Q: What does N12 give for La3B2N4 (Immm)?
A: The density of states within about 0.2 eV of the Fermi level is 0.157 states/eV per atom.

Q: What does PBEsol give for GaAlNSb (Cc)?
A: The volume is 17.8 Å³/atom.

Q: What does PBEsol give for a Bi_Se center (site 1 of 4) in Zn3Al2Se6 (R3) (substitution level 1/24) (remark: doubtful)?
A: The net spin moment of the cell is 0.247 μB and the largest spin moment on one atom is 0.048 μB.

Q: What does PBEsol give for LaYSi2O7 (C2)?
A: The bulk modulus is 128 GPa.

Task: estimate the HSE06 result for a Ge_Al center (4-fold site) in SrAg2Al2 (Cmme) (substitution level 1/12).
Answer: substitution energy 0.04 eV

Task: estimate the HSE06 result for a P_Se center in La2Se3 (R-3c) (8.33% P-doped).
Answer: calculated widest gap near the Fermi level 1.375 eV, calculated gap between filled and empty levels 1.375 eV, net spin moment of the cell 1 μB and largest spin moment on one atom 0.325 μB
Measurements on undoped La2Se3 (I-43d) find a band gap of 2.3 eV.

Q: What does r2SCAN+D3(BJ)-ATM give for a N_O center in Rb2OsO2F4 (C2/m) (substitution level 1/8)?
A: The calculated gap between filled and empty levels is 0.571 eV.

Task: estimate the HSE06 result for PrCu2Sn2 (P4/nmm).
Answer: net moment 0.41 μB/atom

Q: What does HSE06 give for a Ga_Sc center (site 1 of 3) in Y2Sc3InN6 (Pm) (substitution level 1/6)?
A: The calculated widest gap near the Fermi level is 1.895 eV and the calculated gap between filled and empty levels is 1.895 eV.

Task: estimate the SG4 result for a (101) slab of BeCu2I4 (I-42m) (d_slab = 15.8 Å) (remark: doubtful: it includes the strain energy of another functional's geometry).
Answer: surface energy 0.08 J/m2

Q: What does HSE06 give for a (001) slab of CaAuAl2 (Cmcm) (d_slab = 3.5 Å)?
A: The calculated band gap is 0.00 eV.

Task: estimate the LDA result for an In_Sn center in Cu2ZnSnSSe3 (P1) (substitution level 1/4).
Answer: calculated gap between filled and empty levels 0.000 eV

Task: estimate the PBEsol result for La3YBi2Sb2 (Cmmm).
Answer: density of states within about 0.4 eV of the Fermi level 0.197 states/eV per atom and energy of mixing from La3YSb4 and La3YBi4 in the Cmmm structure 5.433 meV/atom

Task: estimate the r2SCAN+SOC result for In substituting for Al (site 5 of 7) in CuAl3 (P-3m1) (2.08% In).
Answer: density of states within about 0.4 eV of the Fermi level 0.341 states/eV per atom

Q: What does HSE06 give for a neutral Au vacancy in Ir2AuZn4 (Cmmm) (28-atom cell, from the pure elements) (remark: doubtful: it includes the strain energy of another functional's geometry)?
A: The defect formation energy is 0.38 eV.

Task: estimate the HSE06 result for the (001) surface of MnSi2 (I4/mmm) (3.7 Å film).
Answer: calculated band gap 0.00 eV